* Cs3(SeH)Se (P21/c), (010) surface: r²SCAN+rVV10 surface energy per unit area 0.2 J/m^2
* Zn4OS3 (P-43m), point defect v(Zn)^{0}, Zn-rich conditions: r2SCAN meta-GGA formation energy 4.1 eV